With HISS, we obtain for the (11-20) surface of Ca2SnTe3 [P-3m1] (4.5 Å film) (remark: doubtful: it includes the strain energy of another functional's geometry) a surface energy σ of 0.35 J/m².
With DFT-r2SCAN, we obtain for the (1 1 0) facet of tetragonal Ir5CoAl4 [P4/mmm, tetragonal] (film thickness 6.3 Å) a surface energy σ of 2.23 J/m².
Calculations on the (11-20) facet of rhombohedral RbK4CuSb2 [R-3m, rhombohedral] (film thickness 11.8 Å) with DFT (LDA) (remark: doubtful: it includes the strain energy of another functional's geometry) yield a surface energy σ of 0.41 J/m².
With SCAN+rVV10, we obtain for the (10-10) facet of trigonal GaAl2P3 [P31m, trigonal] (film thickness 17.3 Å) (remark: doubtful: it includes the strain energy of another functional's geometry) a surface energy σ of 0.99 J/m².
With DFT-r2SCAN, we obtain for the (110) surface of Ti2Fe [I4/mmm] (8.3 Å film) a surface energy σ of 2.10 J/m².
Calculations on the (1 1 0) facet of tetragonal Nb4Ru5Zn [P4/mmm, tetragonal] (film thickness 8.9 Å) with MACE-MPA-0 (machine-learned potential) yield a surface energy σ of 1.82 J/m².
With MS1, we obtain for the (100) surface of Nb8Ir [I4/mmm] (9.7 Å film) (remark: doubtful: it includes the strain energy of another functional's geometry) a surface energy σ of 2.87 J/m².
With r2SCAN+SOC, we obtain for the (10-10) facet of trigonal Y2ZrRh3 [P-3m1, trigonal] (film thickness 8.2 Å) (remark: doubtful: it includes the strain energy of another functional's geometry) a surface energy σ of 1.40 J/m².
With DFT-HSE06, we obtain for the (11-20) surface of InAl3As3Sb [R3m] (4.2 Å film) a surface energy σ of 0.51 J/m².
Calculations on the (100) surface of UNCl [P4/nmm] (3.8 Å film) with DFT-r2SCAN (remark: doubtful: it includes the strain energy of another functional's geometry) yield a surface energy σ of 0.45 J/m².
Calculations on the (1 0 0) facet of monoclinic Ca2ZnNAs [P21/m, monoclinic] (film thickness 19.0 Å) with DFT-PBEsol yield a surface energy σ of 0.78 J/m².
With DFT-r2SCAN, we obtain for the (001) surface of NaCdSbS3 [C2/c] (16.5 Å film) a surface energy σ of 0.13 J/m².